TaCuGe<sub>2</sub> (tantalum copper germanide) (P4/nmm), neutral vacant Ge site (VGe) (next to 4 Cu and 4 Ta), simulation box of 32 atoms | DFT-LDA | near-Fermi-level density of states (DOS, window half-width ≈ 0.4 eV): 0.292 states/eV per atom
Ti<sub>2</sub>ZrHfS<sub>4</sub>Se<sub>4</sub> (C2/m) | r²SCAN+D3(BJ) | crystal density: 5.080 g/cc | mean nearest-neighbour (NN) spacing: 2.549 Å | a: 24.46 Å | b-axis lattice constant: 3.595 Å | c-axis lattice parameter: 6.223 Å | lattice parameter β (conventional cell): 104.7 deg
intermetallic MnNi<sub>3</sub>Ga, slab cut parallel to the (110) plane, thickness ≈ 8 Å, indices referred to the ordered cell, Au substituted for the outermost Ni | DFT-LDA | near-Fermi-level density of states (DOS, window half-width ≈ 0.2 eV): 0.712 states/eV per atom | spin polarization around the Fermi energy: -1.56 % | largest single-site spin moment (m<sub>max</sub>): 3.331 μ_B
ScLu<sub>2</sub>Rb<sub>3</sub>Po<sub>6</sub> (C2/m) | r2SCAN meta-GGA | bulk modulus: 28 GPa
intermetallic FeAuZn (P4/nmm) | TASK | near-Fermi-level density of states (DOS, window half-width ≈ 0.4 eV): 0.427 states/eV per atom | spin polarization around the Fermi energy: -42.27 % | largest single-site spin moment (m<sub>max</sub>): 2.949 μ_B
MgPd<sub>3</sub>P (magnesium palladium phosphide) (P2<sub>1</sub>/m) | r2SCAN meta-GGA | volume per atom: 15.6 Å3/atom
Rb<sub>19</sub>BaCu<sub>4</sub>Sb<sub>8</sub> (rubidium barium copper antimonide) (Cm) | HSE12 (remark: doubtful: the moment doesn't fit the electron count, so bands are partly filled on this k-mesh) | calculated largest energy gap near the Fermi level: 1.339 eV | calculated gap between the highest occupied and lowest unoccupied levels: 0.000 eV | largest single-site spin moment (m<sub>max</sub>): 0.119 μ_B
Co2PdNi6 (C2/m), (001) surface, 7.1 Å film | DFT-LDA | electron work function: 4.35 eV
WSSe (Pnma), atomically thin sheet, 1L nanosheet | rMS-RPBEl | IP: 5.25 eV
Mg4Au5Cu (P4/mmm) | GGA-PBEsol | near-Fermi-level density of states (DOS, window half-width ≈ 0.4 eV): 0.272 states/eV per atom
intermetallic TiMo<sub>7</sub> (R-3m), neutral Mo on the Ti site (MoTi), simulation box of 32 atoms | GGA-PBEsol | near-Fermi-level density of states (DOS, window half-width ≈ 0.4 eV): 0.534 states/eV per atom
intermetallic Sr<sub>2</sub>PdAg (P4/mmm), (110) surface, 10.6 Å thick film | HISS (remark: doubtful) | near-Fermi-level density of states (DOS, window half-width ≈ 0.2 eV): 0.427 states/eV per atom
HfIrSb (hafnium iridium antimonide) (P-42m) | HSE06 hybrid DFT | E<sub>form</sub>: -0.85 eV atom⁻¹
rock-salt InSe (Fm-3m), Lu substituting for In, 1 in 16 | GGA-PBEsol | near-Fermi-level density of states (DOS, window half-width ≈ 0.4 eV): 0.417 states/eV per atom
intermetallic Ta<sub>3</sub>NbPd<sub>8</sub> (Immm) | r2SCAN meta-GGA | near-Fermi-level density of states (DOS, window half-width ≈ 0.4 eV): 0.506 states/eV per atom | G<sub>VRH</sub>: 59.26 GPa | E<sub>VRH</sub>: 163.2 GPa | ΔE<sub>mix</sub> vs. I4/mmm TaPd<sub>2</sub> and I4/mmm NbPd<sub>2</sub>: 0.113 meV atom⁻¹ | Poisson's ratio from the Hill-averaged bulk and shear moduli: 0.377 | longitudinal sound velocity v<sub>l</sub> (polycrystalline): 4.800 km/s
intermetallic Sc<sub>8</sub>Ag<sub>4</sub>Zn<sub>3</sub>Cd (Fmm2) | r2SCAN meta-GGA | E<sub>form</sub>: -0.34 eV atom⁻¹
CsPbBr3 (Cmcm), (100) surface, 4.5 Å film | GGA-PBEsol | calculated E<sub>gap</sub>: 2.97 eV
Zn<sub>5</sub>Hg<sub>2</sub>S<sub>6</sub>Se (Cm) | r²SCAN+D3(BJ)-ATM | calculated largest energy gap near the Fermi level: 1.242 eV | calculated gap between the highest occupied and lowest unoccupied levels: 1.242 eV
Sn<sub>2</sub>Ge<sub>2</sub>Si<sub>3</sub> (P1), substitutional As impurity at the Si site (AsSi) (site 5 of 6), 1 in every 12 substituted | rev-vdW-DF2 | calculated gap between the highest occupied and lowest unoccupied levels: 0.000 eV
Ag2Al7 (P-31m), (11-20) surface, 7.6 Å film | r2SCAN meta-GGA | near-Fermi-level density of states (DOS, window half-width ≈ 0.2 eV): 0.365 states/eV per atom
In<sub>2</sub>PAs (Pmc2<sub>1</sub>), (010) surface, 7.3 Å thick film | optB86b-vdW | IP: 5.02 eV
HgCd<sub>3</sub>Se<sub>2</sub>Te<sub>2</sub> (Cmm2), substitutional S impurity at the Te site (STe), 1 in every 8 substituted | HSEsol | calculated largest energy gap near the Fermi level: 0.876 eV | calculated gap between the highest occupied and lowest unoccupied levels: 0.876 eV
TiTa<sub>3</sub>Nb<sub>2</sub>C<sub>3</sub> (titanium tantalum niobium carbide) (P3m1), neutral Nb on the Ta site (NbTa) (site 3 of 3), simulation box of 36 atoms | r2SCAN meta-GGA | average outward displacement of the defect's nearest neighbors: 0.008 Å | max. displacement of host atoms: 0.010 Å
TiPt8 (I4/mmm), Au substituting for Pt (next to 11 Pt and 1 Ti), 4.17% Au | AM05 | near-Fermi-level density of states (DOS, window half-width ≈ 0.4 eV): 0.847 states/eV per atom